| Formula | Symmetry | Case | Method | Remark | Result |
|---|---|---|---|---|---|
| aminated monoclinic HfO2(001), with 3.8 bridging NH2 and 3.8 bridging OH per nm² | - | reaction N-H* + Hf(NMe2)4 → N-Hf(NMe2)3* + HNMe2 (first ligand exchange), slab model with a 1.06 nm² lateral cell | r2SCAN+rVV10 | - | zero-point correction to E_a from the adsorbed state -0.10 eV; ΔZPE of the transition state relative to the separated reactants -0.09 eV; change in the pre-reaction adsorption energy on including ZPE 0.01 eV; zero-point vibrational contribution to the energy of reaction, from isolated reactants to isolated products -0.02 eV |
| tetragonal MoSi2 | #139 | Ti(Mo) | RPBE + defect scattering theory | not checked against measurements; only the initial slope, as a whole at.% may add far less; may not be converged with the cell's size | average residual resistivity per at.% over crystal directions, dilute limit 78.4 μΩ cm per at.% |
| reaction LaH2(OH)(g) + e⁻ → LaH(OH)⁻(g) + H(g) | - | - | CCSD(T)//ωB97X-D3(BJ) | not checked against measurements | thermodynamic energy threshold E_thr at 0 K 1.98 eV |
| Hf0.5Zr0.5O2 (Pca2₁) | - | (111) growth plane, -1% biaxial strain, disorder represented by a single quasi-random Hf16Zr16O64 supercell | r2SCAN+rVV10 | not checked against measurements | tr(ε^S)/3 (static, relative) 22.2; ε_zz^S (static, z along the film normal) 22.9; direction-averaged optical permittivity 4.91; ε_aa(0) at fixed strain, a being the long axis 19.5; static dielectric constant along b at fixed strain 23.9; polar-axis (c) static dielectric constant, strain-clamped 23.2 |
| adsorbed CH3CHCHC(CH3)O on Co/Si-terminated CoSi2(110) | - | - | detailed balance with unit sticking on optB88-vdW//rev-vdW-DF2 | the same calculation in rev-vdW-DF2 missed its lab check on binding energies | log10 of the thermal desorption rate constant k_des in s⁻¹ at 200 °C -3.1; log10 of the thermal desorption rate constant k_des in s⁻¹ at 300 °C 0.8; log10 of the thermal desorption rate constant k_des in s⁻¹ at 400 °C 3.5 |
| H transfer to the surface, BHOC(CF3)(CHC(CF3)(O))* → BOC(CF3)(CHC(CF3)(O))* + H*, on Ir(211) | - | - | RPBE//rev-vdW-DF2 | not checked against measurements | energy change of the surface reaction, each species adsorbed on its own -0.94 eV |
| cubic NiAl | #221 | B interstitial migration | r2SCAN + harmonic transition-state theory | not checked against measurements; one hop wasn't confirmed by a DFT saddle, so a barrier may be higher; a lower path may have been missed; most of the impurity would be trapped at vacancies, so a measured diffusivity would be lower | log10 diffusivity (m²/s, T = 100 °C) -10.3; log10 diffusivity (m²/s, T = 400 °C) -8.9; log10 diffusivity (m²/s, T = 800 °C) -8.3; diffusion activation energy Q (from the slope of the Arrhenius plot at 400 °C) 0.23 eV; log₁₀[D₀/(m² s⁻¹)] at 400 °C -7.2 |
| an N dangling bond (backed by three Ga) near the interface of SiO2 on the polar faces of GaN | - | 1.0 Å into the GaN from interface 2, the N face, (000-1), of GaN against SiO2 | TASK | one site in one model; shallow levels aren't counted | stable defect charge at E_F − E_V = 0, with E_V that of GaN 0.00 e; equilibrium charge state with E_F at the conduction band edge of GaN -1 e |
| Si-I | - | Sc(i), charge 0, spin 3/2, about Td symmetry, nucleus: Sc with 10 Si at 2.50 to 2.79 Å, part of the defect and with the most spin | DD-PBE0 on HSE06 geometries | not checked against measurements; the ground state is unsure; sensitive to the k-mesh | scandium-45 quadrupole coupling constant (QCC) 0.00 MHz |
| bare (010) surface of NiSi (space group Pnma, b < a and b < c) | - | surface Si atom (bonded to 5 Ni; level with the surface's top heavy atom; one of 4 alike) | PBEsol ΔSCF on r2SCAN+rVV10 geometries | its lab check passed, but had no case like this; the thin slab distorts; the surface is metastable, as it has a lower form | E_B(Si 2p3/2) (E_F = 0, calibrated to one experimental line) 99.70 eV; Si 2p3/2 chemical shift referenced to the substrate's own Si 2p3/2 line -0.07 eV |
| orthorhombic ScPtZn | #63 | r2SCAN-optimized geometry with lattice parameters a < c < b | LAK + Boltzmann transport with a constant mean free path | the same calculation in r2SCAN missed its lab check; a component's sign depends on the scattering that is assumed | ordinary Hall effect (OHE) coefficient in a weak a-axis magnetic field at 295 K (negative for electrons) 0.126 ×10⁻¹⁰ m³/C; ordinary R_H at 295 K (H ∥ b, low-field limit, negative if electron-like) 0.776 ×10⁻¹⁰ m³/C; R_H (ordinary, B → 0, B ∥ c, T = 295 K, negative if electron-like) 0.287 ×10⁻¹⁰ m³/C; low-field ordinary Hall constant at 295 K, averaged over field directions (positive if hole-like) 0.396 ×10⁻¹⁰ m³/C |
| the reaction Al(N(CH3)2)Cl2* → Al(N(CH3)2)Cl* + Cl* on Al-terminated Al3Ta(110) | - | - | harmonic transition-state theory on RPBE//rev-vdW-DF2 | - | log10(k_1/s⁻¹), forward step, T = 200 °C 8.4; log10(k_1/s⁻¹), forward step, T = 300 °C 9.2; log10(k_1/s⁻¹), forward step, T = 400 °C 9.8; log10 of the reverse rate constant in s⁻¹ at 300 °C, per site at unit coverages 11.7; log₁₀ of the surface reaction probability per collision from the gas phase at 300 °C 0.0 |
| surface reaction N(CH3)2(ads) + HCOOH(ads) → HN(CH3)2(ads) + HCOO(ads) on Mo(321) | - | - | RPBE//rev-vdW-DF2 | not checked against measurements | energy change of the surface reaction, each species adsorbed on its own -0.39 eV |
| an isolated pair of neutral Si and Tl atoms | - | lowest electronic state found, relative to the separate atoms | scalar-relativistic MP2 | not checked against measurements | E_int at R = 0.5 Å 1657.4 eV; E_int at R = 0.6 Å 933.4 eV; E_int at R = 0.7 Å 563.4 eV; E_int at R = 0.8 Å 350.4 eV; E_int at R = 0.9 Å 218.6 eV |
| B2 MgAu | Pm-3m | - | RPBE + Boltzmann transport with electron-phonon scattering | the same calculation in r2SCAN missed its lab check on Hall coefficients for a constant mean free path | ordinary R_H at 295 K (low-field limit, negative if electron-like) -0.658 ×10⁻¹⁰ m³/C; phonon-limited Hall mobility μ_H at 295 K 11 cm² V⁻¹ s⁻¹ |
| clean Ru(10-10) surface after uptake of 13.1 O atoms/nm² | - | reaction 1/2 O2(g) → O(surface), periodic surface cell, 0.92 nm² in area | r2SCAN+rVV10 | this method missed its lab check; r2SCAN+rVV10's magnetism here may be an artefact | mean reaction energy between zero coverage and this coverage -2.44 eV; mean energy change of the reaction on going from 8.7 nm⁻² to this coverage -1.69 eV |
| first transition state in the aqueous cleavage of the Al-O bond of [Al(OH)3-OSi(OH)3]⁻ (a cluster model of a silicate of Al) by F⁻ | - | 3 further explicit waters, etchant at 1 mol/L, a path on which the metal first binds the new group; at this point: Al-F forms | B3LYP-D4/C-PCM | continuum solvation is poor at so high a charge | Al–O distance to the leaving group 1.776 Å; magnitude of the unstable-mode frequency 132 1/cm; incipient Al–F bond length 2.386 Å; attack angle relative to the bond to the leaving group 85 degrees |
| orthorhombic BaRh3Pb6 | #63 | r²SCAN meta-GGA geometry, axes labelled b, a, c from longest to shortest | hybrid DFT (HSE06) | - | average Fermi velocity 6.21 ×10⁵ m/s |
| tetragonal (P42/nmc) Hf0.5Zr0.5O2 with Al on 9.38% of the cation sites and P on 9.38% of the cation sites | - | stress-free, one quasi-random Hf13Zr13Al3P3O64 cell | r2SCAN+rVV10 | the tetragonal cell is distorted, and is tetragonal only on average | cell volume per cation 32.67 Å^3 |
| a free-standing (011) film of 8 cation layers cut from monoclinic (P21/c) Hf0.5Zr0.5O2 | - | Hf and Zr in alternate planes, 2×1 cell, bare | one-shot HSE06 on r2SCAN+rVV10 orbitals and geometries | not checked against measurements | surface formation energy (mean of both faces) 1.5 J m⁻²; ΔE vs. bulk monoclinic (P21/c) 453.6 meV per cation |
| gas-phase reaction TiCl(NMe2)3 → TiCl(NMe2)2 + NMe2 | - | - | ωB97M-V//PBE0-D3(BJ) | not checked against measurements; unsure, as CCSD(T) disagrees | bond dissociation energy at 298 K (as an enthalpy) 313.9 kJ/mol; G(products) − G(reactants) at 298 K and 1 bar 252 kJ/mol; G(products) − G(reactants) at 500 K and 1 bar 209 kJ/mol; G(products) − G(reactants) at 700 K and 1 bar 168 kJ/mol |
| gas-phase reaction ZnHPh → Zn + C6H6 | - | - | transition-state theory on ωB97M-V//PBE0-D3(BJ) | not checked against measurements; spin-contaminated | decadic logarithm of k∞ in s⁻¹ at a temperature of 200 °C -24.2; decadic logarithm of k∞ in s⁻¹ at a temperature of 300 °C -17.5; decadic logarithm of k∞ in s⁻¹ at a temperature of 400 °C -12.7 |
| Si(nPr)Cl3 adsorbed on β-Si3N4(0001) with 6.0 NH2 and 6.0 NH per nm² | - | coverage 0.67 per nm², intact | ωB97M-V//r2SCAN+rVV10 | not checked against measurements | E_slab+ads − E_slab − E_ads,free -0.60 eV |
| α-cristobalite SiO2(101) surface with 4.9 NH2 groups per nm² | - | reaction N-H* + RuO4 → N-RuO3(OH)*, 1.63 nm² of surface per supercell | HSE06-D3(BJ)//r2SCAN+rVV10 | not checked against measurements; the slab has a lower form; the surface is metastable, as it has a lower form | annealed-surface reaction energy, separated reactants to adsorbed products 0.36 eV |
| the gas-phase dissociative electron attachment e⁻ + WF(OH) → W(OH) + F⁻ | - | - | r2SCAN-D4//ωB97X-D3(BJ) | not checked against measurements; a ground state's spin is unsure | thermodynamic energy threshold E_thr at 0 K 3.06 eV |
| orthorhombic Si2CN4 | #41 | Sb(Si) | DD-RSH-CAM | this method missed its lab check | transition level (+/-) above E_v 3.23 eV; transition level (+/-) below E_c 4.24 eV |
| the aqueous cleavage of the Ge-O bond of Ge(OH)2F-OSiH3 (a cluster model of SiGe's oxide) by F⁻ | - | 3 further explicit waters, etchant at 1 mol/L, associative path | ωB97M-V/SMD//B3LYP-D4 | this method missed its lab check | Gibbs free energy of the reactant complex relative to the separated reactants at 25 °C 14.8 kJ/mol; activation free energy from the separated reactants to the first transition state (Ge–F bond formation) at 25 °C 22.7 kJ/mol; G_rel of the 1st intermediate (adduct, T = 25 °C, referenced to separated reactants) -23.6 kJ/mol; ΔG of TS2 vs. separated reactants (Ge–O formation, 25 °C) 1.2 kJ/mol; G(INT2, adduct) − G(separated reactants) at 25 °C -4.1 kJ/mol; relative free energy of TS3 (2 H transfers, 25 °C, isolated reactants = 0) 31.9 kJ/mol |
| polar orthorhombic (Pca21) Hf0.5Zr0.5O2 with Ce on 6.25% of the cation sites | - | clamped to the polar phase's (001) plane at 0% biaxial strain, in its own lowest orientation, one quasi-random Hf15Zr15Ce2O64 cell | DFT (PBEsol) | not checked against measurements | smallest pseudocubic lattice constant 5.061 Å; intermediate axis length of the pseudocubic unit cell 5.084 Å; maximum pseudocubic lattice parameter 5.260 Å |
| 3C-SiC | - | Al(Si), dopant-favourable growth limit, (Δμ_Al, Δμ_Si) = (-0.38, -0.59) eV with respect to the elements | r2SCAN with HSE06 band edges | not checked against measurements | formation energy at the VBM for charge state -1 2.24 eV; E_form (E_F at midgap) 1.13 eV |
| amorphous indium gallium zinc oxide with an atomic ratio of In:Ga:Zn = 1:3:2 | - | O atom (bonded to 2 Ga and 1 Zn; 3.31 Å from the defect) at an O vacancy holding one H (charge -1; as H on metal; the missing O was bonded to 1 In, 1 Ga and 2 Zn; nearest metals Ga at 1.5 Å, Zn at 1.9 Å, Zn at 2.6 Å, In at 2.7 Å and Ga at 3.6 Å) | DFT (r2SCAN) | not checked against measurements; a learned potential made the glass; it may ionize in a larger cell; metals trap two of the electrons, and in HSE06 such forms are almost never as stable as charge +1; without the cell's charged background, about 0.2 eV higher per unit of positive charge; with the core hole its sign may differ | O 1s BE shift (initial state only) vs. mean O BE of the defect-free film -0.65 eV; initial-state O 1s core-level shift (CLS) from the same atom's binding energy in the pristine structure -0.64 eV |
| monoclinic InGaZnO4 | #10 | nearest-neighbor Si(Ga)–O(i) pair, Ga and Zn ordered in rows, charge +1, C1 but nearly Cs symmetry, local vibrational mode: the 4th highest of 4, mainly a stretch of Si-O | DFT (r2SCAN) | - | kinetic energy distribution (KED) fraction for the more strongly contributing of 2 O atoms located 1.69 Å from the defect Si 0.24; normalized kinetic energy distribution (KED) weight in the mode for a neighboring O atom 1.71 Å away from the defect's Si 0.22; kinetic energy distribution (KED) fraction for the more weakly contributing of 2 O atoms located 1.69 Å from the defect Si 0.21; KE(defect O)/KE(mode) 0.19; normalized kinetic energy distribution (KED) weight in the mode for a neighboring O atom 1.81 Å away from the defect's Si 0.07; KE(defect Si)/KE(mode) 0.03 |
| gaseous CH2OMe⁺ | - | singlet, cation of: methoxymethyl radical | ωB97X-D3(BJ) | - | zero-point energy 1.884 eV; harmonic frequency of the softest vibrational mode 147 1/cm; highest harmonic frequency 3238 1/cm |